compound; system; functional; remark; areal density of contacts from the film's O to the electrode's W [per nm²]; shortest length of contacts from the film's O to the electrode's W [Å]; mean length of contacts from the film's O to the electrode's W [Å]; areal density of contacts from the film's Mo to the electrode's W [per nm²]; shortest length of contacts from the film's Mo to the electrode's W [Å]; mean length of contacts from the film's Mo to the electrode's W [Å]
W/o-Hf0.5Zr0.5O2/W stack in short circuit ((001)-oriented Pca2_1 film, (110)-oriented metal); 8 cation planes thick, ordered alloy, bcc W strained to fit the film, abrupt single-domain model, polarization counted from cubic fluorite, with Mo in place of all the outermost cations and 1 O added for each outermost cation at its top interface, polarized away from the top interface, at the interface that the polarization points away from; r2SCAN+rVV10; "not checked against measurements; the film reconstructed here"; 32.8; 1.98; 2.13; 22.7; 2.81; 3.43